{"formula": "Mg2Zn3S2Se3", "sg": "Imm2", "case": "+2% (010) biaxial strain", "xc": "DFT-PBEsol", "average volume per atom [Å³ per atom]": 23}
{"formula": "RbHgTlCl6", "sg": "P312", "xc": "BLYP", "K_0 [GPa]": 13}